When Sr2Ni4Ga3Si (space group P-4m2) is calculated with r2SCAN, the absorptive part of the interband relative permittivity at 3 eV is 6.9 and the absorptive part of the interband relative permittivity at 5 eV is 5.7. When HfNiGa (space group P-62m) is calculated with r2SCAN, the mean Hf Bader volume is 13.7 Å^3, the mean Ni Bader volume is 16.0 Å^3 and the mean Ga Bader volume is 15.8 Å^3. We ran r2SCAN+rVV10 on HfTeS (space group P3m1) and found that its volume-normalized absorption cross section of a small nanosphere in water (400–700 nm) is 19 μm²/μm³ and its volume-normalized absorption cross section of a small nanosphere in water (700–1350 nm) is 1.5 μm²/μm³. When Mg4PtZn2 (space group R-3m) is calculated with r2SCAN, the mean atomic volume is 18.2 Å³/atom. When Hf6RhIr5 (space group C2/m) is calculated with r2SCAN, the Hf 5d PDOS at EF (states/eV/Hf atom) is 0.37, the Rh 4d PDOS at EF (states/eV/Rh atom) is 0.27 and the Ir 5d PDOS at EF (states/eV/Ir atom) is 0.16. We ran r2SCAN on Sc8MgNi2 (space group C2/m) and found that its density of electronic states at εF is 0.73 per eV per atom. We ran r2SCAN on CaVMnP2 (space group I-4m2) and found that its mean atomic volume is 17.7 Å³/atom. When Gd6OsO12 (space group R-3) is calculated with r2SCAN, the dNN(Os–O) is 1.94 Å and the dNN(Gd–O) is 2.22 Å. When CeBiFe2O6 (space group Pc) is calculated with r2SCAN+U, the dNN(Fe–O) is 1.98 Å, the dNN(Bi–O) is 2.28 Å and the dNN(Ce–O) is 2.37 Å. We ran r2SCAN on La2Ir4AlSn3 (space group P-4m2) and found that its magnitude of e²qQ/h at the Al site is 2.32 MHz and its highest NQR transition frequency for Al is 0.696 MHz. When Ta2Mo9 (space group C2/m) is calculated with r2SCAN, the bulk resistivity times mean free path along the axis where the product is largest is 10.1 ×10⁻¹⁶ Ω m². We ran r2SCAN+U on HfGeVO6 (space group P42nm) and found that its ΔE_hull is 75 meV/atom, its ρ is 6.97 g/cm³ and its ΔHf (incl. SOC) is -2.696 eV atom⁻¹. We ran r2SCAN on Ba3Ag2 (space group R-3) and found that its bulk modulus B is 15.4 GPa. When Sn4SbSeS2 (space group P2/m) is calculated with r2SCAN+rVV10, the spectral width of the hyperbolic regime is 0.00 eV and the mean interband ε″ (800–2500 nm) is 17. We ran r2SCAN on La2PtCu4Ge3 (space group P-4m2) and found that its real dielectric function ε1(633 nm) is -4.4 and its imaginary part of the dielectric constant at a wavelength of 633 nm is 17. When BeO (space group I4/m) is calculated with HSE06, the calculated minimum direct band gap is 8.39 eV and the calculated band-gap energy (incl. SOC) is 8.39 eV. In experiments on BeO (P63mc), the band gap is 10.6 eV.